DFT results

compound & symmetry & system & theory & remark & result \\
\hline
YNbO4 & P21 & - & GGA-PBEsol & - & hole effective mass (harmonic mean over directions) 1.927 m_e \\
Bi$_2$Sb$_2$S$_3$Te$_2$Se & Cm & - & PBE+D3(BJ) & doubtful & hole effective mass (harmonic mean over directions) 0.418 m_e \\
InAl$_3$O$_6$ & R3 & - & GGA-PBE & - & hole effective mass (harmonic mean over directions) 2.038 m_e \\
Na$_6$B$_2$Se$_5$S & P1 & - & r2SCAN+D3(BJ) & - & hole effective mass (harmonic mean over directions) 1.488 m_e; enthalpy of mixing ΔH$_{mix}$ from the C2/c end members Na$_3$BS$_3$ and Na$_3$BSe$_3$ 1.471 meV atom⁻¹ \\
MgCd2ZnTe4 & Cm & - & GGA-PBE & - & hole effective mass (harmonic mean over directions) 0.217 m_e; arithmetic mean of the Voigt and Reuss shear moduli 14.67 GPa; Hill-averaged Young's modulus 38.82 GPa; Hill-averaged Poisson ratio 0.323; longitudinal acoustic velocity (polycrystalline average) 3.343 km/s \\
ScInAl$_2$O$_6$ & R3 & - & GGA-PBEsol & doubtful & hole effective mass (harmonic mean over directions) 2.207 m_e \\
Mg$_4$ZnO$_5$ & C2/m & - & GGA-PBEsol & - & hole effective mass (harmonic mean over directions) 1.211 m_e; arithmetic mean of the Voigt and Reuss shear moduli 112.2 GPa; Hill-averaged Young's modulus 274.6 GPa \\
Mg$_2$Cd$_2$Se$_3$S & Cm & - & PBE+D3(BJ) & - & hole effective mass (harmonic mean over directions) 0.443 m_e \\
Sc$_3$GaIn$_2$N$_6$ & Pm & - & RPBE & doubtful & hole effective mass (harmonic mean over directions) 0.664 m_e \\
KRbNiO$_2$ & Cmcm & - & GGA-PBE & doubtful & hole effective mass (harmonic mean over directions) 1.776 m_e \\
WMoSe$_4$ & Pmma & atomically thin sheet, 1L & DFT-LDA & - & hole effective mass (harmonic mean over directions) 0.516 m_e \\
InGa$_3$B$_2$P$_6$ & C2 & - & r²SCAN & - & hole effective mass (harmonic mean over directions) 0.292 m_e; highest Gamma-point phonon wavenumber of the calculated cell 669.4 cm-1 \\
ScGe$_2$SbSe$_5$ & P3m1 & atomically thin sheet, 1L & rev-vdW-DF2 & - & hole effective mass (harmonic mean over directions) 0.307 m_e \\
In$_2$Ga$_2$P$_3$As & Amm2 & - & DFT-LDA & - & hole effective mass (harmonic mean over directions) 0.103 m_e \\
BaSeS & Cc & - & GGA-PBE & doubtful & hole effective mass (harmonic mean over directions) 1.450 m_e \\
SiGe$_2$S$_6$ & C2 & - & GGA-PBE & doubtful & hole effective mass (harmonic mean over directions) 0.989 m_e \\
Al$_5$InGa$_2$P$_2$As$_6$ & Pm & - & GGA-PBE & - & hole effective mass (harmonic mean over directions) 0.293 m_e; enthalpy of mixing ΔH$_{mix}$ from the Pm end members In$_3$GaPAs$_3$ and Al$_3$GaPAs$_3$ 4.041 meV atom⁻¹ \\
Al$_2$B$_3$As$_4$P & Cm & - & GGA-PBEsol & doubtful: the gap is so narrow that the bands may be inverted & hole effective mass (harmonic mean over directions) 0.272 m_e \\
Mg$_2$SnSiO$_6$ & R3 & - & GGA-PBEsol & doubtful & hole effective mass (harmonic mean over directions) 2.078 m_e \\
PbSi$_5$C$_6$ & Cm & - & GGA-PBEsol & - & hole effective mass (harmonic mean over directions) 0.690 m_e \\
Na$_3$LiC$_2$O$_6$ & Cm & - & r2SCAN+D3(BJ) & doubtful & hole effective mass (harmonic mean over directions) 2.956 m_e \\
HfSnS$_4$ & Imma & - & GGA-PBEsol & - & hole effective mass (harmonic mean over directions) 0.327 m_e \\
LaGe$_2$TaO$_8$ & I-4m2 & - & GGA-PBEsol & doubtful & hole effective mass (harmonic mean over directions) 0.835 m_e \\
K4Se3S3 & P1 & - & GGA-PBEsol & doubtful & hole effective mass (harmonic mean over directions) 1.838 m_e \\
In$_2$BrI & Amm2 & - & DFT-LDA & - & hole effective mass (harmonic mean over directions) 0.217 m_e; arithmetic mean of the Voigt and Reuss shear moduli 10.87 GPa; Hill-averaged Young's modulus 28.54 GPa; Hill-averaged Poisson ratio 0.312 \\
AlCl3 & C2/m & - & rSCAN & - & hole effective mass (harmonic mean over directions) 1.514 m_e \\
SiGe$_5$N$_8$ & I-4 & - & r2SCAN+D3(BJ) & doubtful & hole effective mass (harmonic mean over directions) 1.449 m_e \\
spinel magnesium scandium sulfide & - & - & GGA-PBEsol & - & hole effective mass (harmonic mean over directions) 0.537 m_e \\
InGaSSe & P63mc & - & PBE+D3(BJ) & - & hole effective mass (harmonic mean over directions) 0.239 m_e \\
Tl$_6$NbAsSe$_8$ & P-43m & - & GGA-PBE & - & hole effective mass (harmonic mean over directions) 1.063 m_e; highest Gamma-point phonon wavenumber of the calculated cell 305.3 cm-1; enthalpy of mixing ΔH$_{mix}$ from the I-43m end members Tl$_3$AsSe$_4$ and Tl$_3$NbSe$_4$ 3.891 meV atom⁻¹ \\
Ge$_2$PBr & Pmn2$_1$ & atomically thin sheet, 2-layer stack & DFT-LDA & - & hole effective mass (harmonic mean over directions) 0.433 m_e \\
Janus SnSSe & - & atomically thin sheet, 3-layer stack & DFT-LDA & - & hole effective mass (harmonic mean over directions) 0.442 m_e \\